Pb4MgTi2WO12 in I4/mmm
functional: r2SCAN
magnetic moment: 0.00 μB/atom

ScTaN2 in P63/mmc
functional: PBE
magnetic moment: 0.00 μB/atom

Sr(OH)2 (strontium hydroxide) in Imm2
functional: r2SCAN+rVV10
magnetic moment: 0.00 μB/atom

K3MnTe4Br in I4/mcm
functional: PBE
magnetic moment: 0.00 μB/atom

Bi2FeCrO6 in C2/m
functional: r2SCAN+U
magnetic moment: 0.00 μB/atom

Mg5Ag in P-62m
functional: r2SCAN
magnetic moment: 0.00 μB/atom

KV2F6 in P4/mmm
functional: r2SCAN
remark: the magnetic order is undecided
magnetic moment: 0.56 μB/atom

Ca2Rh3As in R-3m
functional: r2SCAN
magnetic moment: 0.00 μB/atom

ordered In0.5Ga0.5Te in P-6m2
functional: r2SCAN
magnetic moment: 0.00 μB/atom

PaNTe in P4/nmm
functional: PBE
magnetic moment: 0.00 μB/atom

KMoSe2 in Fd-3m
functional: PBE
magnetic moment: 0.00 μB/atom

La2ICl2 in C2/m
functional: r2SCAN+rVV10
magnetic moment: 0.00 μB/atom

Be2AsO2 in P3
functional: r2SCAN+rVV10
magnetic moment: 0.00 μB/atom

BaSmCuFeO5 in P4mm
functional: r2SCAN+U
remark: 4f moments left out
magnetic moment: 0.00 μB/atom

Mn2RhPt2 in I4mm
functional: PBE
magnetic moment: 0.00 μB/atom

Ba3Rh5In in R-3m
functional: r2SCAN
magnetic moment: 0.00 μB/atom

RbRu2O5F in I41md
functional: r2SCAN
magnetic moment: 0.00 μB/atom

BaZnO2 (barium zincate) in P3121
functional: HSE06
magnetic moment: 0.00 μB/atom

Sc2NbNi2C5 in I4/mmm
functional: r2SCAN
magnetic moment: 0.00 μB/atom

YCu4O8Cl in I4/mmm
functional: r2SCAN
magnetic moment: 0.14 μB/atom

TiAu2Cd in Fm-3m
functional: r2SCAN
magnetic moment: 0.00 μB/atom

epsilon-molybdenum trioxide
functional: r2SCANh
magnetic moment: 0.00 μB/atom

LuYCl6 in Amm2
functional: r2SCAN0
magnetic moment: 0.00 μB/atom

Rb3VSe4 in Pnma
functional: r2SCAN+rVV10
magnetic moment: 0.00 μB/atom